{"formula": "rhombohedral K2NaYCl6", "sg": "R-3", "case": "ε_biax = +3% in the (0001) plane", "xc": "GLLB-SC", "theoretical lowest direct band-gap energy E_dir [eV]": 9.066}